HSE06 predicts that the Y-Zr-Zn compound Y2ZrZn3 (No. 164) has a mean density of states in a window of roughly ±0.4 eV centred on EF of 0.687 states/eV per atom.
HSE06 predicts that Ti2SiAs3 (No. 115) has a mean density of states in a window of roughly ±0.4 eV centred on EF of 0.258 states/eV per atom.
r2SCAN predicts that the Eu-Zn-Al compound EuZnAl3 (No. 22) has a mean density of states in a window of roughly ±0.4 eV centred on EF of 1.202 states/eV per atom, a spin polarization around the Fermi energy of 80.97 %, a modulus of rigidity (Hill average) of 45.01 GPa, a modulus of elasticity (Hill average) of 108.9 GPa, a maximum site-projected spin moment of 6.874 Bohr magnetons and an isotropic Poisson ratio (VRH) of 0.209.
BEEF-vdW predicts that a neutral vacancy on the yttrium sublattice in Y-Pt-Ag compound Y2Pt9Ag (No. 123) (24-atom cell) has a mean density of states in a window of roughly ±0.4 eV centred on EF of 0.889 states/eV per atom.
r2SCAN gives silicon replacing aluminum in Rh-Cu-Al compound RhCuAl2 (No. 225) (1 in 16) a mean density of states in a window of roughly ±0.4 eV centred on EF of 0.347 states/eV per atom.
rVV10 gives As substituting for Te in HfVS2Te2 (P2/m) (1 in 8) a mean density of states in a window of roughly ±0.4 eV centred on EF of 0.606 states/eV per atom, a spin polarization around the Fermi energy of 53.04 %, a net μ_spin per cell of 4.365 Bohr magnetons and a maximum site-projected spin moment of 1.288 Bohr magnetons.
r2SCAN predicts that a neutral Zr-on-Mo antisite in Ti2Zr2MoC5 (R3m) (40-atom cell) has a mean density of states in a window of roughly ±0.4 eV centred on EF of 0.225 states/eV per atom.
HSE06 gives the tin telluride Sn2Te3 (No. 166) a mean density of states in a window of roughly ±0.4 eV centred on EF of 0.434 states/eV per atom.
PBEsol gives the (001) surface of TiAs (P213) (12.5 Å film) a mean density of states in a window of roughly ±0.4 eV centred on EF of 0.630 states/eV per atom.
HSE06 gives copper replacing rhodium (next to 4 Rh, 8 Ti and 2 V) in Ti-V-Rh compound Ti6VRh5 (No. 12) (1 in 15) a mean density of states in a window of roughly ±0.4 eV centred on EF of 0.491 states/eV per atom.
r2SCAN+D3(BJ) predicts that a neutral tin antisite on the niobium site in niobium tin sulfide NbSn2S6 (No. 148) (36-atom cell) has a mean density of states in a window of roughly ±0.4 eV centred on EF of 0.234 states/eV per atom.
vdW-DF3-opt1 predicts that Sc3P2Bi (No. 194) has a mean density of states in a window of roughly ±0.4 eV centred on EF of 0.396 states/eV per atom.
PBEsol predicts that the Ti-Co-Ir compound Ti2CoIr3 (No. 31) has a mean density of states in a window of roughly ±0.4 eV centred on EF of 0.782 states/eV per atom and a mixing energy relative to TiIr2 and TiCo2 in the Pnma structure of -1.672 meV per atom.
r2SCAN predicts that the Mg-Y-Ag compound MgYAg6 (No. 12) has a mean density of states in a window of roughly ±0.4 eV centred on EF of 0.369 states/eV per atom.
AM05 gives Pb substituting for Pt (next to 2 Cu and 10 Pt) in Pt7Cu (Fm-3m) (14.3% Pb) a mean density of states in a window of roughly ±0.4 eV centred on EF of 0.727 states/eV per atom.
LDA predicts that the Ag-Al compound Ag4Al5 (No. 2) has a mean density of states in a window of roughly ±0.4 eV centred on EF of 0.323 states/eV per atom.
PBEsol gives neutral oxygen in an interstitial position in Co7Ge2Si2 (No. 156) (33-atom cell) a mean density of states in a window of roughly ±0.4 eV centred on EF of 1.050 states/eV per atom, a spin polarization around the Fermi energy of -23.58 %, a net μ_spin per cell of 7.695 Bohr magnetons and a maximum site-projected spin moment of 0.935 Bohr magnetons.
r2SCAN+rVV10 gives La2IrPt3Si4 (P-4m2) a mean density of states in a window of roughly ±0.4 eV centred on EF of 0.451 states/eV per atom.
WC gives a neutral vacancy on the germanium sublattice (site 2 of 2) in La8Ge5Te (No. 82) (28-atom cell) a mean density of states in a window of roughly ±0.4 eV centred on EF of 0.884 states/eV per atom.
r2SCAN gives a neutral antimony antisite on the platinum site (next to 11 Pt and 1 Sb) in platinum antimonide Pt8Sb (No. 139) (27-atom cell) a mean density of states in a window of roughly ±0.4 eV centred on EF of 0.756 states/eV per atom.
PBEsol+D3 predicts that antimony replacing selenium in Cu3PSe4 (No. 215) (1 in 16) has a mean density of states in a window of roughly ±0.4 eV centred on EF of 0.404 states/eV per atom.
vdW-DF gives Zr3Ni2PdAl3 (P-62m) a mean density of states in a window of roughly ±0.4 eV centred on EF of 0.571 states/eV per atom.
PBEsol predicts that a neutral vacancy on the gallium sublattice (4-fold site) in Ba-Sr-In-Ga compound Ba2Sr3InGa5 (No. 187) (33-atom cell) has a mean density of states in a window of roughly ±0.4 eV centred on EF of 0.616 states/eV per atom.
HSE06 gives Pt6AuSn (P4/mmm) a mean density of states in a window of roughly ±0.4 eV centred on EF of 0.696 states/eV per atom.
HSE06 gives titanium replacing zirconium in zirconium carbide Zr2C (No. 164) (5.56% Ti) a mean density of states in a window of roughly ±0.4 eV centred on EF of 0.525 states/eV per atom.
LDA predicts that bismuth replacing titanium in CdI2-type TiTe2 (1 in 9) has a mean density of states in a window of roughly ±0.4 eV centred on EF of 0.532 states/eV per atom.
HSE06 gives a neutral Ti vacancy in TiPtAl (P63/mmc) (36-atom cell) a mean density of states in a window of roughly ±0.4 eV centred on EF of 0.505 states/eV per atom.
LDA predicts that the Mg-Y-Ir compound MgYIr4 (No. 216) has a mean density of states in a window of roughly ±0.4 eV centred on EF of 0.793 states/eV per atom.
mBEEF predicts that tantalum replacing vanadium (site 2 of 3) in V-Al compound V5Al (No. 12) (1 in 20) has a mean density of states in a window of roughly ±0.4 eV centred on EF of 1.057 states/eV per atom.
r2SCAN predicts that the Ir-Co-Ga compound IrCoGa2 (No. 225) has a mean density of states in a window of roughly ±0.4 eV centred on EF of 0.377 states/eV per atom, a spin polarization around the Fermi energy of 19.95 % and a maximum site-projected spin moment of 1.052 Bohr magnetons.
HSE06 gives the niobium vanadium indium carbide NbVInC (No. 164) a mean density of states in a window of roughly ±0.4 eV centred on EF of 0.406 states/eV per atom.
HSE06 gives a neutral Ga vacancy in Mg3Ga (Pmmn) (32-atom cell) a mean density of states in a window of roughly ±0.4 eV centred on EF of 0.329 states/eV per atom.